1. Ti2Mo2CN in I-4m2, O substituting for N, 1 in 5: PBEsol cell length a 4.213 Å, cell length c 8.343 Å, average of the 6 shortest interatomic distances from the doping site 2.111 Å, relative change in mean atomic volume -0.307 %
2. Cd2 Hg1 S1 Te2 in #156, Bi<sub>Te</sub> (next to 1 Cd and 3 Hg), 1 in 8: r2SCAN cell length a 4.461 Å, cell length c 11.14 Å, average of the 4 shortest interatomic distances from the doping site 2.835 Å, relative change in mean atomic volume 0.250 %